Simulation summary

PET-MAD (a learned potential, unrelaxed) gives P_Si at the a-Ti₀.₅₀Si₀.₅₀/Si contact (sample 7, plane 1, site 1, neighbours: 3 Ti, 3 Si) a segregation energy from the bulk of -0.579 eV. HSE06 + spin-orbit coupling gives As_Ge in the amorphous layer of the a-Ti₀.₅₀(Si,Ge)0.50/Si₀.₅Ge₀.₅ contact (sample 11, site 3, neighbors: 1 Ti + 3 Ge) a segregation energy from the bulk of -1.34 eV and a shift of the electron barrier of -0.0521 eV. r2SCAN (VASP, on a learned potential's structure, coarse mesh) gives a Σ17(334) grain boundary in W with Cl in hole 1 and Cl in hole 3 and its tight atom taken out a segregation energy per defect of -2.97 eV and a boundary energy of -0.236 J/m². r2SCAN gives a Σ11(332) grain boundary in Ir with substitutional Cl at both the loose and tight sites a segregation energy per defect of -2.71 eV, an excess volume of 1.34 Å and a specific resistance of 0.7913 fΩ m². PET-MAD (a learned potential) gives Bi migration along the Si⁰-Si³⁺-O path at the Si(001)/SiO₂ interface under +6.0% strain (model B, entry 5, Si-Si bond length 2.34 Å, Si-O-Si bond angle 137°) a formation energy relative to the atom in crystalline Si of -0.188 eV and a migration barrier of 0.909 eV. LDA (SIESTA, on a learned potential's structure, single-ζ) gives a Σ17(410) copper grain boundary with sulfur replacing the host atom at the compact site a specific resistance of 0.637 fΩ m². PET-MAD (a learned potential) predicts that a Σ3(112) grain boundary in W with F at interstitial site 1, H at interstitial site 3 and substitutional S at the loose site, in a 2-fold supercell has a segregation energy per defect of -1.62 eV and an excess volume of 1.15 Å. PET-MAD (a learned potential) gives a Σ17(530) grain boundary in Cu, second form, with its tight atom taken out a segregation energy per defect of -0.894 eV, a boundary energy of 1.40 J/m² and an excess volume of 0.486 Å.